First-principles data

When the (100) surface of Ag2HgSiTe4 [I-42m] (15.7 Å film) is calculated with rev-vdW-DF2, the valence band maximum below the vacuum level is 5.4 eV.